Task: estimate the DFT-r2SCAN result for a (100) slab of Sc5Fe in C2/m (d_slab = 10.2 Å).
Answer: work function 3.1 eV

Q: What does DFT-r2SCAN give for a (100) slab of Sr2MgRhO6 in I4/m (d_slab = 8.3 Å) (remark: not the ground state)?
A: The work function is 5.3 eV.

Task: estimate the DFT (LDA) result for a (110) slab of TaNiAl2 in P4/mmm (d_slab = 4.0 Å).
Answer: work function 4.5 eV

Task: estimate the DFT-PBEsol result for a (100) slab of Rh3GeBi2 in Cmc2_1 (d_slab = 11.6 Å).
Answer: work function 4.3 eV